Calculated properties

- monoclinic zirconia, substitutional Tc on the Zr site (Tc_Zr), charge 0, spin 3/2, about C1 symmetry, nucleus: Zr with 7 O at 2.05 to 2.26 Å, 3.19 Å from the atom with the most spin: DD-PBE0 on HSE06 geometries (remark: hardly checked against measurements for such a metal; the isotropic part is numerically unsure by about 3 MHz; the isotropic part lacks core polarization) ⁹¹Zr Fermi contact term A_iso -6.75 MHz